First-principles data

A substitutional Sn impurity at the Si site in nickel disilicide (NiSi2) in Fm-3m, cubic was studied in r²SCAN, where its Bader charge of Sn equals 0.56 e, its magnetic moment of Sn equals 0 μB, its shortest Sn-Ni distance equals 2.46 Å and its shortest Sn-Si distance equals 2.76 Å.